Computed values

orthorhombic gallium tantalate [#65] / TASK / mean electron mass: 0.72 electron masses
Li2HgSnSSe3 [Cm] / DFT (LDA) / mean electron mass: 0.13 electron masses
trigonal YHfSbO₆ [#149] / TASK / mean electron mass: 0.64 electron masses
tetragonal CsBaP [#129] / DFT (PBEsol) / mean electron mass: 0.28 electron masses
rhombohedral RbIrSe₂ [#166] / WC / mean electron mass: 0.28 electron masses
trigonal RbGeAs [#156] / DFT (r2SCAN) / mean electron mass: 0.21 electron masses
ZnBiAsSe [R3m] / hybrid DFT (HSE06) / mean electron mass: 0.12 electron masses
trigonal SrVAsO₆ [#149] / r²SCAN+rVV10 / mean electron mass: 1.10 electron masses
ZnSiN2 [I-42d] / DFT (LDA) / mean electron mass: 0.38 electron masses
rhombohedral Sr₃Be₃SbAs₂H₃ [#146] / DFT (PBEsol) / mean electron mass: 0.63 electron masses
monoclinic Cs₂Ge₂BrCl₅ [#8] / DFT (PBEsol) / mean electron mass: 0.85 electron masses
monoclinic Li₂HgSiSSe₃ [#8] / DFT (r2SCAN) / mean electron mass: 0.20 electron masses
monoclinic AlGa₃P₂Sb₂ [#6] / DFT (LDA) (remark: doubtful: the gap is so narrow that the bands may be inverted) / mean electron mass: 0.09 electron masses
tetragonal KCl₂F [#123] / LAK / mean electron mass: 0.58 electron masses
CsRbSrTe2O8 [R3m] / DFT (PBEsol) / mean electron mass: 0.47 electron masses
AsSAt [P21/m] / DFT (r2SCAN) (remark: doubtful) / mean electron mass: 0.19 electron masses
Y2ScGaN4 [Pmmm] / DFT (r2SCAN) / mean electron mass: 0.23 electron masses
cubic KNaSrSn [#216] / AM05 / mean electron mass: 0.08 electron masses
cubic MgTlBi [#216] / DFT (r2SCAN) / mean electron mass: 0.19 electron masses
monoclinic BaCaSnF₈ [#8] / DFT (r2SCAN) / mean electron mass: 0.76 electron masses
tetragonal Ba₄SbTe₂Cl [#139] / DFT (PBEsol) (remark: doubtful) / mean electron mass: 0.36 electron masses
orthorhombic SrYAgSe₃ [#63] / DFT (r2SCAN) / mean electron mass: 0.70 electron masses
orthorhombic Rb₂SnBrI₃ [#71] / DFT (r2SCAN) / mean electron mass: 0.14 electron masses
GaB3As3Sb [P3m1] / EV93 / mean electron mass: 0.31 electron masses
monoclinic Fr₂Ag₃I₂Br₃ [#12] / optB86b-vdW / mean electron mass: 0.27 electron masses
InSb2O4Br [P4/mmm] / EV93 / mean electron mass: 0.28 electron masses
monoclinic MgHg₂S₃ [#9] / DFT (LDA) / mean electron mass: 0.08 electron masses
tetragonal Na₂HgSiSe₄ [#121] / r²SCAN+D3(BJ)-ATM / mean electron mass: 0.19 electron masses
trigonal Ga₂BP₃ [#156] / DFT (r2SCAN) (remark: doubtful) / mean electron mass: 0.38 electron masses
trigonal HgZn₃S₃Te [#156] / DFT (r2SCAN) (remark: doubtful: the gap is so narrow that the bands may be inverted) / mean electron mass: 0.11 electron masses
tetragonal KLiMgS₂ [#119] / TASK / mean electron mass: 0.48 electron masses
RbCdInBr6 [P312] / DFT (LDA) / mean electron mass: 0.45 electron masses